H-terminated Si(111) with 7.8 H per nm² replaced by F, one impact of a neutral 25 eV Ar atom, impinging along the normal, aimed 0.1 Å from the highest Si, with the line 0.10 Å from an F atom 1.6 Å over the top and 0.10 Å from an Si atom in the top level, surface at 0 K by r²SCAN molecular dynamics (remark: not checked against measurements; one trajectory, not a mean) -> kinetic energy of the reflected argon atom 0.44 eV, reflected Ar energy as a percentage of its incident energy 1.8 %, polar emission angle of reflected argon, measured from the target normal 36 deg, deflection angle of the reflected Ar from its incoming direction 144 deg